First-principles data

crystal & method & remark & result \\
\hline
AuI(001) (P42/ncm) with a PbBrF(001) (P4/nmm) overlayer, lattice match 2 & r2SCAN+rVV10 & - & interfacial work of separation 0.177 J/m^2; shortest nearest-neighbor distance across the interface 3.61 Å; interfacial dipole energy 0.0562 eV \\
PdP2O6(010) (Pmna) with an AgBr(100) (Fm-3m) overlayer & r2SCAN+rVV10 & - & shortest nearest-neighbor distance across the interface 2.31 Å \\
IrSb3(110) (Im-3) with a NaI(110) (Fm-3m) overlayer & r2SCAN+rVV10 & - & shortest nearest-neighbor distance across the interface 2.79 Å \\
MoSi2/ZnS(110) Schottky junction & r2SCAN with HSE06 band edges & this method failed a lab check: a barrier's change between two contacts on one III–V crystal; this method failed a lab check: a barrier's change between two nitrides or other such compounds on Si or Ge & electron Schottky barrier 1.53 eV; hole Schottky barrier 1.83 eV \\
LiH(100) (Fm-3m) with a Pt(100) (Fm-3m) overlayer, lattice match 2 & r2SCAN+rVV10 & this method failed a lab check: work of separation & interfacial work of separation 2.11 J/m^2 \\
Fm-3m Co2MnGe(110) on Pm-3m SrTiO3(100), fit 3 & r2SCAN+rVV10 & this method failed a lab check: work of separation & interfacial work of separation 1.57 J/m^2 \\
junction between AlGaN (12.5% Al) and AlGaN (81.25% Al), strained to GaN (0001) & HSE06+SOC & this method failed a lab check: barrier for holes & valence band offset of the first layer with respect to the second layer 0.336 eV \\
MgAs4(101) (P41212) grown on GeO2(100) (P42/mnm) & r2SCAN+rVV10 with HSE06 band edges & - & valence band offset of the film with respect to the substrate 3.59 eV; conduction band offset of the film with respect to the substrate 1.24 eV \\